r²SCAN run on Si4O5N2 layer on Si(001), Si dangling bond (backed by three Si, a centre of the Pb family) with added S near the interface, in the silicon, 0.9 Å away from interface 1 (remark: one site in one model; the site was built around H, so may be tight; a lower structure may be missing; the passivant also bonds to other atoms; a nearby site is lower; a lower state of another sort isn't counted; not checked against measurements) finished: sulfur binding energy (positive when bound, relative to the free atom) for a charge-conserving reaction at q = 0 = 2.60 eV
HSE06 run on oxygen-vacancy–sulfur complex near the amorphous SiO2/amorphous InGaZnO4 interface (model no. 2), 2.3 Å deep in a-InGaZnO4, measured from interface 1 (remark: one site in one model; not checked against measurements) finished: sulfur binding energy (positive when bound, relative to the free atom) for a charge-conserving reaction at q = +1 = 2.93 eV
HSE06 run on an O vacancy with added S near the interface of amorphous Al2O3 on amorphous InGaZnO4, 1.5 Å into the amorphous InGaZnO4 from interface 1 (remark: one site in one model; the carrier is trapped on other atoms nearby; not checked against measurements) finished: sulfur binding energy (positive when bound, relative to the free atom) for a charge-conserving reaction at q = +1 = 3.04 eV, sulfur binding energy (positive when bound, relative to the free atom) for a charge-conserving reaction at q = 0 = 4.43 eV
HSE06 run on O-deficient site (V_O) with added S close to the a-HfO2/a-In3GaZn2O8 interface, 0.1 Å deep in a-HfO2, measured from interface 1 (remark: one site in one model; a lower structure may be missing; not checked against measurements) finished: binding energy of S relative to a free S atom (positive if bound), Fermi level at the CBM of amorphous In3GaZn2O8 = 2.50 eV